According to TM, Zr4Ti2BSb2 [Amm2, no. 38] (remark: doubtful: it includes the strain energy of another functional's geometry) has an alloy formation enthalpy from the P-62m parent compounds Ti6BSb2 and Zr6BSb2 of -20.34 meV per atom.